Calculated properties

| Crystal | Symmetry | Case | Theory | Remark | Result |
|---|---|---|---|---|---|
| CoNi3Al4 | Pmmm | - | LAK | - | density of states within about 0.2 eV of the Fermi level 0.455 states/eV per atom |
| Ba2Mg6SnSi2 | Cm | - | SevenNet-l3i5 (machine-learned potential) | - | formation energy -0.3 eV per atom |
| LaCu3Al2 | P6/mmm | - | vdW-DF-cx | without LO-TO splitting | highest zone-center phonon frequency 340 cm⁻¹ |
| Zn3Ni3Sc6BC2 | No. 12 | - | PBEsol | - | formation energy -0.4 eV per atom |
| AuAlSnSe4 | P1 | - | PBEsol | - | density 6.158 g/cm³; mean distance to the nearest neighbour 2.452 Å; lattice constant a 6.826 Å; lattice constant b 6.953 Å; lattice constant c 12.58 Å |
| titanium diselenide (TiSe2) | No. 62 | - | rev-vdW-DF2 | - | density of states within about 0.4 eV of the Fermi level 0.326 states/eV per atom; energy relative to the R-3m structure 60.79 meV/atom |
| Co6WTa | No. 25 | -1% (001) biaxial strain | EAM (force field) | - | energy relative to the unstrained cell 2.074 meV/atom; mean in-plane stress, positive in tension -2.767 GPa |
| Sc4Pd2AgIn | R-3m | - | PET-OMat-S (machine-learned potential) | - | volume 20 Å³ per atom |
| Zn2Pb3STe4 | No. 160 | - | r²SCAN | - | lattice constant a 4.323 Å; lattice constant c 57.75 Å; density 6.901 g/cm³; mean distance to the nearest neighbour 2.830 Å; shortest distance from Zn to its first shell of neighbours 2.628 Å; longest distance from Zn to its first shell of neighbours 3.523 Å |
| AuSi6F5 | No. 63 | - | r2SCAN+D3(BJ) | - | density 2.865 g/cm³; mean distance to the nearest neighbour 1.725 Å; lattice constant a 11.99 Å; lattice constant b 15.40 Å; lattice constant c 5.780 Å; mean distance from the Si site to its first shell of neighbours 2.030 Å |
| Ta4Ti3 | P6/mmm | - | PBEsol | - | volume 17 Å³ per atom |
| Ca3HgO | Pm-3m | - | r2SCAN+rVV10 | - | volume 22 Å³ per atom |
| GaAlCs2C4O12 | No. 2 | [100] axis strained uniaxially by -1% | HSE06 | - | calculated band gap 6.2 eV |
| FeRh2Ge | Fm-3m | on the lattice of FeCo2Ge | PBEsol | - | calculated band gap 0.0 eV |
| calcium hydride fluoride (CaHF) | No. 129 | - | B1WC | - | calculated band gap 3.6 eV |
| Nb3TeCl7 | No. 156 | - | SevenNet-l3i5+D3(BJ) (machine-learned potential) | - | lowest optical phonon at the zone centre (negative if imaginary) 77.95 cm⁻¹ |
| BaBe2MgB2O6F2 | P-3 | - | PET-OMat-S (machine-learned potential) | - | shear modulus (Hill average) 69.27 GPa; Young's modulus (Hill average) 168.8 GPa; elastic constant C11 285.2 GPa; elastic constant C12 79.99 GPa; elastic constant C13 34.41 GPa; elastic constant C33 122.6 GPa |
| Fe3VZr2 | No. 166 | magnetic configuration: parallel | PBEsol | - | net magnetic moment 0.3 μB per atom |
| PtHgF6 | R-3 | +0.8% uniaxial strain along [0001] | r²SCAN | - | volume 14 Å³ per atom |
| SnGa4Sb2Te | No. 42 | +2.4% (001) biaxial strain | Hartree-Fock | - | energy relative to the unstrained cell 10.44 meV/atom; mean in-plane stress, positive in tension 2.182 GPa |
| Ta4Zr3C7 | No. 160 | - | PBEsol | - | volume 12 Å³ per atom |
| Pt3NiTe4 | No. 69 | +2% (001) biaxial strain | WC | - | density of states within about 0.2 eV of the Fermi level 0.252 states/eV per atom |
| TaNb6WC4 | P3m1 | +0.5% biaxial strain in the (0001) plane | r²SCAN | - | lattice constant a 3.137 Å; lattice constant c 19.64 Å; density 9.623 g/cm³; mean distance to the nearest neighbour 2.186 Å; shortest distance from W to its first shell of neighbours 2.139 Å; longest distance from W to its first shell of neighbours 2.139 Å |
| BaSb | Fm-3m | - | r²SCAN | - | calculated band gap 0.0 eV |